Q: What does r2SCAN+rVV10 give for one potassium atom on free-standing monolayer 1H-MoSe$_{2}$ with oxygen in place of one selenium of the upper face (adsorbed from below)?
A: The net Bader charge of K is 0.89 e and the shortest K-Se distance is 3.19 Å.

Task: estimate the DFT (r2SCAN) result for an extra K atom in amorphous Al2SiO5 (charge +1, mean over cells' lowest sites) (remark: a learned potential made the glass).
Answer: net Bader charge of K 0.86 e and total spin moment of the cell 0 μB

Q: What does DFT (r2SCAN) give for interstitially incorporated K in amorphous TiO$_{2}$ (net charge +1, mean of the cells) (remark: a learned potential made the glass)?
A: The Bader charge of K in the initial state of the migration is 0.86 e, the M$_{tot}$ at the migration IS is 0 μB, the closest-atom distance from K at the starting site for migration is 2.51 Å and the initial-state strain energy of the glass matrix for migration is 0.44 eV.

Q: What does r2SCAN+rVV10 give for K adatom on free-standing 1H-WSe$_{2}$ monolayer with a WSe_6 vacancy, one W removed with all six nearest Se (relaxed adsorption geometry)?
A: The net Bader charge of K is 0.85 e, the μ_K (Hirshfeld) is 0.00 μB, the total spin moment of the cell is 1 μB, the shortest K-Se distance is 3.37 Å and the shortest K-W distance is 3.99 Å.